First-principles data

Within r2SCAN, the SiO₂/GaAs interface (remark: a learned potential made the glass; this method failed its lab check) is found to have an insulator density of 2.308 g/cm³ and an insulator's optical permittivity of 2.179. amorphous Zr1O1.45N0.36 on InGaSb2 was studied in r2SCAN (remark: a learned potential made the glass; this method failed its lab check), where its insulator density equals 5.311 g/cm³ and its insulator's optical permittivity equals 5.245. the Sc₀.₈Ti₀.₂O₁.₆/GaN interface was studied in r2SCAN (remark: a learned potential made the glass), where its insulator density equals 3.594 g/cm³ and its insulator's optical permittivity equals 4.290. Within r2SCAN, the Ta₀.₉Al₀.₁O₂.₄/GaN interface (remark: a learned potential made the glass) is found to have an insulator density of 6.533 g/cm³ and an insulator's optical permittivity of 3.785.